Computed values

With ωB97M-V//ωB97X-D3(BJ), we obtain for the pre-reaction complex of the gas-phase ligand exchange MoO(CH$_{3}$)$_{2}$Cl$_{2}$ + Al(CH$_{3}$)$_{3}$ → MoO(CH$_{3}$)$_{3}$Cl + Al(CH$_{3}$)$_{2}$Cl (singlet) (remark: not checked against measurements) an enthalpy at 298 K relative to the separated reactants of -33.2 kJ/mol.
With PBE0-D3(BJ)//ωB97X-D3(BJ), we obtain for the pre-reaction complex of the gas-phase oxidative addition IrH(PF$_{3}$)$_{3}$ + CH$_{3}$CH$_{2}$I → IrH(C$_{2}$H$_{5}$)I(PF$_{3}$)$_{3}$ (singlet) (remark: not checked against measurements) an enthalpy at 298 K relative to the separated reactants of -82.9 kJ/mol.
With r2SCAN-D4//ωB97X-D3(BJ), we obtain for the gas-phase NbCl$_{5}$ + GeH$_{3}$ abstraction product complex before separation into NbCl$_{4}$ and GeH$_{3}$Cl (doublet) (remark: not checked against measurements) an enthalpy at 298 K relative to the separated reactants of -117.7 kJ/mol.
With PBE0-D3(BJ)//ωB97X-D3(BJ), we obtain for the entrance-channel complex of the protolysis AlH(CH$_{3}$)$_{2}$(g) + CH$_{3}$C(O)OH(g) → Al(CH$_{3}$C(O)O)(CH$_{3}$)$_{2}$(g) + H$_{2}$(g) (singlet) (remark: not checked against measurements) an enthalpy at 298 K relative to the separated reactants of -118.8 kJ/mol.
Calculations on the reactant complex of the gas-phase abstraction Ru(acac)3 + OH → Ru(CH3C(O)CHC(CH2)O)(acac)2 + H2O (triplet; acac: acetylacetonate) with PW6B95-D3(BJ)//ωB97X-D3(BJ) (remark: not checked against measurements) yield an enthalpy at 298 K relative to the separated reactants of -44.8 kJ/mol.
With ωB97M-V//ωB97X-D3(BJ), we obtain for the precursor complex in the gas-phase ligand metathesis of IrCl3 with SiH3N(CH3)2 yielding Ir(N(CH3)2)Cl2 and SiH3Cl (multiplicity = 3) (remark: not checked against measurements; strong spin-orbit coupling is left out) an enthalpy at 298 K relative to the separated reactants of -165.3 kJ/mol.
With ωB97M-V//ωB97X-D3(BJ), we obtain for the reactant complex (RC) of the gas-phase abstraction reaction Nb(N(CH$_{3}$)$_{2}$)5 + CH$_{3}$ → Nb(CH$_{3}$NCH$_{2}$)(N(CH$_{3}$)$_{2}$)4 + CH$_{4}$ (doublet) (remark: not checked against measurements) an enthalpy at 298 K relative to the separated reactants of -6.5 kJ/mol.
Calculations on the product complex of the gas-phase ligand exchange Ir(acac)(cod) + SiH3N(CH3)2 → Ir(N(CH3)2)(cod) + SiH3OC(CH3)(CHC(CH3)(O)) (singlet; acac: acetylacetonate, cod: 1,5-cyclooctadiene) with PW6B95-D3(BJ)//ωB97X-D3(BJ) (remark: not checked against measurements) yield an enthalpy at 298 K relative to the separated reactants of -47.6 kJ/mol.
Calculations on the reactant complex of the gas-phase abstraction Cu(iPr-amd) + NH2 → Cu(CH3CH(CH2)NC(CH3)NCH(CH3)CH3) + NH3 (doublet; iPr-amd: N,N'-diisopropylacetamidinate) with r2SCAN-D4//ωB97X-D3(BJ) (remark: not checked against measurements) yield an enthalpy at 298 K relative to the separated reactants of -271.2 kJ/mol.
With r2SCAN-D4//ωB97X-D3(BJ), we obtain for the product complex of the vapor-phase ligand redistribution GaH(C$_{2}$H$_{5}$)$_{2}$ + BH$_{3}$ → GaH$_{2}$(C$_{2}$H$_{5}$) + BH$_{2}$CH$_{2}$CH$_{3}$ (singlet) (remark: not checked against measurements) an enthalpy at 298 K relative to the separated reactants of -164.1 kJ/mol.
With PBE0-D3(BJ)//ωB97X-D3(BJ), we obtain for the reactant complex of the gas-phase abstraction Pt(CH3)2(cod) + F → Pt(cyclo[CH2CH2CHCHCH2CHCHCH])(CH3)2 + HF (doublet; cod: 1,5-cyclooctadiene) (remark: not checked against measurements) an enthalpy at 298 K relative to the separated reactants of -175.7 kJ/mol.
Calculations on the reactant complex of the gas-phase ligand exchange Ni(acac)2 + SiH2I2 → Ni(acac)I + SiH2IOC(CH3)(CHC(CH3)(O)) (triplet; acac: acetylacetonate) with ωB97M-V//ωB97X-D3(BJ) (ωB97X-V for some structures) (remark: not checked against measurements; a ground state's spin is unsure) yield an enthalpy at 298 K relative to the separated reactants of -37.2 kJ/mol.
With ωB97M-V//ωB97X-D3(BJ), we obtain for the reactant complex of the gas-phase ligand exchange PtH(CH3)2Cp + BH3 → PtH2(CH3)Cp + BH2CH3 (singlet) (remark: not checked against measurements) an enthalpy at 298 K relative to the separated reactants of -37.5 kJ/mol.
Calculations on the precursor complex in the gas-phase ligand metathesis of Ti(CH3)Cl3 with AlCl3 giving TiCl4 and Al(CH3)Cl2 (in the singlet electronic state) with PW6B95-D3(BJ)//ωB97X-D3(BJ) (remark: not checked against measurements) yield an enthalpy at 298 K relative to the separated reactants of -77.4 kJ/mol.
With PBE0-D3(BJ)//ωB97X-D3(BJ), we obtain for the encounter complex in the gas-phase protolytic reaction of RhCl2F with HF yielding RhClF2 and HCl (multiplicity = 3) (remark: not checked against measurements) an enthalpy at 298 K relative to the separated reactants of -39.6 kJ/mol.
With ωB97M-V//ωB97X-D3(BJ), we obtain for the pre-reactive complex for the protonolysis reaction Al(C$_{2}$H$_{5}$)F$_{2}$ + HF → AlF$_{3}$ + C$_{2}$H$_{6}$ in the gas phase (singlet) (remark: not checked against measurements) an enthalpy at 298 K relative to the separated reactants of -53.8 kJ/mol.
With PW6B95-D3(BJ)//ωB97X-D3(BJ), we obtain for the entrance-channel complex of the gas-phase IrCl3 + N2H4 → Ir(NH2)2Cl3 oxidative addition (multiplicity = 3) (remark: not checked against measurements; strong spin-orbit coupling is left out) an enthalpy at 298 K relative to the separated reactants of -173.5 kJ/mol.
With ωB97M-V//ωB97X-D3(BJ), we obtain for the reactant complex of the gas-phase silylation Sc(N(CH3)2)3 + SiH4 → Sc(N(CH3)2)2(SiH3) + HN(CH3)2 (singlet) (remark: not checked against measurements) an enthalpy at 298 K relative to the separated reactants of -31.2 kJ/mol.
With ωB97M-V//ωB97X-D3(BJ), we obtain for the reactant complex of the gas-phase abstraction AlH(CH3)2 + Br → Al(CH3)2 + HBr (doublet) (remark: not checked against measurements) an enthalpy at 298 K relative to the separated reactants of -117.4 kJ/mol.
Calculations on the reactant complex of the gas-phase oxidative addition W(CO)5 + HF → WHF(CO)5 (singlet) with r2SCAN-D4//ωB97X-D3(BJ) (remark: not checked against measurements) yield an enthalpy at 298 K relative to the separated reactants of -49.4 kJ/mol.
Calculations on the reactant complex of the gas-phase protolysis Ta(CH3O)4(OH) + H2O → Ta(CH3O)3(OH)2 + CH3OH (singlet) with PW6B95-D3(BJ)//ωB97X-D3(BJ) (remark: not checked against measurements) yield an enthalpy at 298 K relative to the separated reactants of -39.2 kJ/mol.
With r2SCAN-D4//ωB97X-D3(BJ), we obtain for the reactant complex of the gas-phase ligand exchange TiCpCl3 + AlH3 → TiHCl3 + AlH2Cp (singlet) (remark: not checked against measurements) an enthalpy at 298 K relative to the separated reactants of -92.2 kJ/mol.
With PW6B95-D3(BJ)//ωB97X-D3(BJ), we obtain for the reactant complex of the gas-phase protolysis Cu(hfac)(vtms) + N2H4 → Cu(NH2NH)(vtms) + Hhfac (singlet; Hhfac: hexafluoroacetylacetone (enol), hfac: hexafluoroacetylacetonate, vtms: vinyltrimethylsilane, SiC5H12) (remark: not checked against measurements) an enthalpy at 298 K relative to the separated reactants of -53.2 kJ/mol.
Calculations on an intermediate of the gas-phase ligand exchange Pt(acac)2 + BCl3 → Pt(acac)Cl + BCl2OC(CH3)(CHC(CH3)(O)) (singlet, with both the old and the new bonds; acac: acetylacetonate) with PBE0-D3(BJ)//ωB97X-D3(BJ) (remark: not checked against measurements) yield an enthalpy at 298 K relative to the separated reactants of -30.8 kJ/mol.